DFT results

At the DFT (PBEsol) level, the (100) surface of Cu2InSn in Pmmn (8.2 Å film) shows a computed band gap E_g of 0.00 eV.